First-principles data

Formula  Case  Theory  Remark  per-cell gain in infrared absorption intensity, given as that of one equally tall line [km/mol]
otherwise H-saturated Si(110) surface  gain peak (mostly the scissor of NH2 bonded to Si) in the infrared difference spectrum (after less before, reacting groups only, field normal to the surface, 20 cm-1 line width) of the step NH3(g) → NH2* + H* (at two bonded surface atoms (bare Si and bare Si)), 1.3 nm² surface cell  r2SCAN+rVV10  not checked against measurements; the product may have lower forms  6.7
hydroxylated α-cristobalite SiO₂(101) (single silanols, 4.9 OH/nm²)  gain peak (mostly the symmetric C-H stretch of CH3 bonded to O) in the infrared difference spectrum (after less before, reacting groups only, field normal to the surface, 20 cm-1 line width) of the step O-H* + Si(nPr)(OMe)3 → O-Si(OMe)3* + C3H8, 1.6 nm² surface cell  r2SCAN+rVV10  not checked against measurements; the product may have lower forms  35